First-principles data

InCTe (P-6m2), temperature: 300 | Boltzmann equation in r²SCAN+rVV10 (remark: without scattering by electrons) | average lattice thermal conductivity at room temperature (r2SCAN+rVV10) 56.1 W/(m·K) | lattice thermal conductivity along the least conductive direction at room temperature (BTE, r2SCAN) 0.70 W/(m·K) | κL,max/κL,min at room temperature (r2SCAN, BTE) 119.50
MoNS (R3̄m), temperature: 300 | Boltzmann equation in r²SCAN+rVV10 | average lattice thermal conductivity at room temperature (r2SCAN+rVV10) 72.0 W/(m·K) | mean ratio of phonon line width to phonon frequency at room temperature (DFT-BTE, r2SCAN) 0.25 % | fractional contribution of intermode tunnelling to κph at room temperature from the phonon Boltzmann equation in r2SCAN 0.10 %
2H-WS2 (P63/mmc), temperature: 300 | Boltzmann equation in r²SCAN+rVV10 | average lattice thermal conductivity at room temperature (r2SCAN+rVV10) 131.1 W/(m·K) | lattice thermal conductivity along the least conductive direction at room temperature (BTE, r2SCAN) 1.90 W/(m·K) | κL,max/κL,min at room temperature (r2SCAN, BTE) 102.74 | mean ratio of phonon line width to phonon frequency at room temperature (DFT-BTE, r2SCAN) 0.15 % | fractional contribution of intermode tunnelling to κph at room temperature from the phonon Boltzmann equation in r2SCAN 0.03 %; vs lab value: thermal conductivity = 53 W/(m K) (bilayer)
HfRaSe₃ (Pnma), temperature: 300 | Boltzmann equation in r²SCAN+rVV10 | average lattice thermal conductivity at room temperature (r2SCAN+rVV10) 0.93 W/(m·K) | lattice thermal conductivity along the least conductive direction at room temperature (BTE, r2SCAN) 0.48 W/(m·K) | κL,max/κL,min at room temperature (r2SCAN, BTE) 3.73 | mean ratio of phonon line width to phonon frequency at room temperature (DFT-BTE, r2SCAN) 5.68 % | fractional contribution of intermode tunnelling to κph at room temperature from the phonon Boltzmann equation in r2SCAN 21.43 %